First-principles data

formula	case	method	remark	result
one argon atom introduced into the amorphous Ta2N structure	mean of the model structures	DFT-r2SCAN	not checked against measurements; the chain of hops may not join up in DFT; leaves out a cell with no converged saddle; a learned potential made the glass	zero-point correction to the activation energy of permeation (from Ar gas) 0.04 eV
one chlorine atom introduced into the amorphous TiN structure	mean of the model structures	DFT-r2SCAN	not checked against measurements; one hop may have a higher saddle; an unconverged hop may be higher; the chain of hops may not join up in DFT; a learned potential made the glass	zero-point vibrational correction to EP from Cl2 gas 0.03 eV
an extra Cl atom in amorphous W2C	mean over cells	DFT-r2SCAN	not checked against measurements; the glass itself settled at a saddle, which makes this unsure; a learned potential made the glass	zero-point vibrational correction to EP from Cl2 gas 0.03 eV
one chlorine atom introduced into the amorphous TaC structure	mean of the model structures	DFT-r2SCAN	not checked against measurements; an unconverged hop may be higher; leaves out a cell with no converged saddle; a learned potential made the glass	zero-point vibrational correction to EP from Cl2 gas 0.03 eV
one oxygen atom introduced into the amorphous TiB2 structure	mean of the model structures	DFT-r2SCAN	not checked against measurements; the glass itself settled at a saddle, which makes this unsure; an unconverged hop may be higher; a lower path may have been missed; a learned potential made the glass	zero-point correction to the activation energy of permeation (from triplet O2 gas) 0.02 eV